Within v2-sregTM, tetragonal Pt2NiAl3 in P-4m2, no. 115 (at 16 GPa) is found to have a density of states within about 0.2 eV of the Fermi level of 0.460 states/eV per atom.
hexagonal MgZr4InC2 in P-6m2, no. 187 was studied in TPSS, where its density of states within about 0.2 eV of the Fermi level equals 0.610 states/eV per atom.
cubic perovskite SrNbO3 in Pm-3m, no. 221 (under biaxial strain of +0.8% in the (111) plane) was studied in r2SCAN, where its density of states within about 0.2 eV of the Fermi level equals 0.243 states/eV per atom, its energy relative to the unstrained cell equals 1.310 meV/atom and its mean in-plane stress, positive in tension equals 2.159 GPa.
Sc5Ag4Zn in P4/mmm (-3% uniaxial strain along [110]) was studied in LDA, where its density of states within about 0.2 eV of the Fermi level equals 0.932 states/eV per atom.
tetragonal NbPd in P4/mmm, no. 123 was studied in PBEsol (remark: doubtful: the cell isn't fully relaxed), where its density of states within about 0.2 eV of the Fermi level equals 0.992 states/eV per atom and its mean Fermi velocity equals 3.965 10⁵ m/s.
Within HSE06, tetragonal ZrPt6Ag in P4/mmm, no. 123 (under biaxial strain of +1.2% in the (001) plane) is found to have a density of states within about 0.2 eV of the Fermi level of 0.644 states/eV per atom.
LaCu2Ga2 in P4/nmm was studied in PBEsol+U, where its density of states within about 0.2 eV of the Fermi level equals 0.669 states/eV per atom.
tetragonal Ba2CoCuN in P4/mmm, no. 123 was studied in PBEsol, where its density of states within about 0.2 eV of the Fermi level equals 0.456 states/eV per atom, its shear modulus (Hill average) equals 31.49 GPa, its Young's modulus (Hill average) equals 81.18 GPa, its elastic constant C11 equals 111.0 GPa, its elastic constant C12 equals 25.66 GPa and its elastic constant C13 equals 20.24 GPa.
cubic Sc2Pt6B in Fm-3m, no. 225 was studied in AM05, where its density of states within about 0.2 eV of the Fermi level equals 0.706 states/eV per atom.
Within TASK, BaAlTe2F in P4/mmm (on the lattice of BaScTe2F) is found to have a density of states within about 0.2 eV of the Fermi level of 0.134 states/eV per atom.
tetragonal W6PtRh in P4/mmm, no. 123 (at 3 GPa) was studied in PBEsol, where its density of states within about 0.2 eV of the Fermi level equals 0.871 states/eV per atom.
trigonal Co3Pd2Ge3 in P3m1, no. 156 (constrained to the Co3Pd2Ni3 lattice) was studied in AM05, where its density of states within about 0.2 eV of the Fermi level equals 0.910 states/eV per atom, its spin polarisation near the Fermi level equals -21.35 % and its largest spin moment on one atom equals 1.163 μB.
Within r2SCAN, orthorhombic IrMoO5 in Amm2, no. 38 (at 4 GPa) is found to have a density of states within about 0.2 eV of the Fermi level of 0.239 states/eV per atom.
Within optB88-vdW+SOC, tetragonal TaW6Co in P4/mmm, no. 123 (constrained to the TaW6Mo lattice) is found to have a density of states within about 0.2 eV of the Fermi level of 0.740 states/eV per atom, a largest spin moment on one atom of 1.318 μB and a largest orbital moment on one atom, in size of 0.155 μB.
Within HISS+SOC, orthorhombic WB4 in Immm, no. 71 (+1.12% [100]/[010] shear strain) is found to have a density of states within about 0.2 eV of the Fermi level of 0.056 states/eV per atom, an energy relative to the unstrained cell of 1.029 meV/atom and a shear stress of 3.598 GPa.
Within PBEsol, tetragonal Pb5Bi2O2 in P4/mmm, no. 123 (constrained to the Ba5Bi2O2 lattice) (remark: doubtful) is found to have a density of states within about 0.2 eV of the Fermi level of 0.154 states/eV per atom.
tetragonal W5Ta in P4/mmm, no. 123 (under biaxial strain of +2% in the (001) plane) was studied in SCAN, where its density of states within about 0.2 eV of the Fermi level equals 0.369 states/eV per atom, its energy relative to the unstrained cell equals 21.04 meV/atom and its mean in-plane stress, positive in tension equals 10.80 GPa.
rutile VO2 was studied in PBEsol+SOC, where its density of states within about 0.2 eV of the Fermi level equals 0.514 states/eV per atom, its largest spin moment on one atom equals 1.031 μB and its largest orbital moment on one atom, in size equals 0.023 μB.
Within r²SCAN+rVV10, monoclinic CoAl2Si2 in C2/m, no. 12 is found to have a density of states within about 0.2 eV of the Fermi level of 0.270 states/eV per atom.
monoclinic TiTaNiAl5 in P2, no. 3 was studied in LDA, where its density of states within about 0.2 eV of the Fermi level equals 0.669 states/eV per atom.
Within HLE17, Sc5Sb4S in I4/mmm is found to have a density of states within about 0.2 eV of the Fermi level of 0.331 states/eV per atom.
cubic HfVIr6 in Fm-3m, no. 225 was studied in MS1, where its density of states within about 0.2 eV of the Fermi level equals 0.530 states/eV per atom.
hexagonal BaAuP in P-6m2, no. 187 was studied in PBEsol, where its density of states within about 0.2 eV of the Fermi level equals 0.159 states/eV per atom.
Within PBEsol, trigonal SnHg3STe3 in P3m1, no. 156 is found to have a density of states within about 0.2 eV of the Fermi level of 0.078 states/eV per atom.
orthorhombic Ag3CuRu2 in Amm2, no. 38 (under biaxial strain of +1.5% in the (001) plane) was studied in r2SCAN, where its density of states within about 0.2 eV of the Fermi level equals 0.639 states/eV per atom, its spin polarisation near the Fermi level equals -51.91 %, its largest spin moment on one atom equals 1.878 μB, its energy relative to the unstrained cell equals 4.862 meV/atom and its mean in-plane stress, positive in tension equals 3.394 GPa.
cubic perovskite BaBiO3 (at 2 GPa) was studied in OFR2, where its density of states within about 0.2 eV of the Fermi level equals 0.158 states/eV per atom.
WTaSe4 in Cmm2 was studied in LDA, where its density of states within about 0.2 eV of the Fermi level equals 0.503 states/eV per atom.
V2CSn in Ama2 was studied in r2SCAN, where its density of states within about 0.2 eV of the Fermi level equals 0.707 states/eV per atom.
Within PBEsol, Ca2SnPbAsP in P4mm is found to have a density of states within about 0.2 eV of the Fermi level of 0.230 states/eV per atom.
Within HSE03, gamma TiAl (+4.5% [110]/[001] shear strain) is found to have a density of states within about 0.2 eV of the Fermi level of 0.614 states/eV per atom, a mean Fermi velocity of 4.977 10⁵ m/s, an energy relative to the unstrained cell of 12.91 meV/atom and a shear stress of 5.688 GPa.
cubic TaPd7 in Fm-3m, no. 225 was studied in optB86b-vdW, where its density of states within about 0.2 eV of the Fermi level equals 0.836 states/eV per atom.
cubic SbTe in Fm-3m, no. 225 was studied in PBEsol, where its density of states within about 0.2 eV of the Fermi level equals 0.623 states/eV per atom and its mean Fermi velocity equals 13.93 10⁵ m/s.